trinickel silicide (Pm-3m), N in an interstitial position (N_i) by r²SCAN → relaxation volume (216-site supercell) 11.1 Å³, distance from the defect atom to the nearest Ni atom 1.79 Å, Bader charge of the N defect atom -1.10 e
polar orthorhombic (Pca21) ZrO2 with V on 12.5% of the cation sites and compensating vacancies on 3.12% of the cation sites, stress-free, one quasi-random Zr27V4O64 cell by LDA (remark: not checked against measurements) → mean optical permittivity 5.80
single Ir atom on suspended 1H-MoS2 monolayer with a nearest opposite-face pair of S vacancies at 2% biaxial tension, at the first-order saddle point of the penetration path by r2SCAN+rVV10 → distance from the sheet's mid-plane 0.01 Å, Bader charge of Ir -0.73 e, Hirshfeld moment of Ir 0.08 μB, net spin moment 1 μB, shortest Ir-Mo distance 2.29 Å, deformation energy of the sheet 2.85 eV
CH2* → CH* + H* on the Al-terminated Al3Ta(110) surface by harmonic transition-state theory on rev-vdW-DF2 (remark: this method missed its lab check on barriers) → log10 of the forward rate constant in s⁻¹ (200 °C) 4.9, log10 of the forward rate constant in s⁻¹ (300 °C) 6.4, log10 of the forward rate constant in s⁻¹ (400 °C) 7.4, log10 of the backward rate constant in s⁻¹ (300 °C, per site at unit coverages) 11.0